We ran DFT-PBEsol on a single Cu adatom on W(110) with Si in a quarter of its top layer (remark: not checked against measurements; the added element's arrangement is assumed) and found that its hopping diffusion barrier in the easiest direction is 0.462 eV and its barrier for exchange with a surface atom is 0.544 eV.
When a single Mo adatom on Ge-substituted Cu(100) (Ge in 1/4 of the top layer) is calculated with RPBE (remark: not checked against measurements; the adatom is metastable, as it's lower once it enters or rearranges the surface; the added element's arrangement is assumed), the hopping diffusion barrier in the easiest direction is 0.547 eV and the barrier for exchange with a surface atom is 0.264 eV.
We ran DFT-PBEsol on a single Cu adatom on Mg-substituted Ru(0001) (Mg in 1/4 of the top layer) (remark: not checked against measurements; the added element's arrangement is assumed) and found that its hopping diffusion barrier in the easiest direction is 0.680 eV.
When a single Cu adatom on Pt-substituted Mo(110) (Pt in 1/4 of the top layer) is calculated with DFT-PBEsol (remark: not checked against measurements; the added element's arrangement is assumed), the hopping diffusion barrier in the easiest direction is 0.443 eV and the barrier for exchange with a surface atom is 0.874 eV.
We ran DFT-PBEsol on a single Ir adatom on Ir(111) with 25% of the surface-layer atoms replaced by Pt (remark: not checked against measurements; the added element's arrangement is assumed) and found that its hopping diffusion barrier in the easiest direction is 0.920 eV.
We ran DFT-PBEsol on a single Mo atom adsorbed on Ta(110) at a biaxial strain of −3% (remark: not checked against measurements) and found that its hopping diffusion barrier in the easiest direction is 0.582 eV.
We ran RPBE on a Zn monomer on Co(0001) (remark: the same calculation in r2SCAN+rVV10 missed its lab check on barriers) and found that its hopping diffusion barrier in the easiest direction is 0.048 eV.
When a Co monomer on Rh(100) is calculated with r²SCAN+rVV10 (remark: this method missed its lab check on barriers; the program warned about an electronic state), the hopping diffusion barrier in the easiest direction is 0.812 eV and the barrier for exchange with a surface atom is 1.292 eV.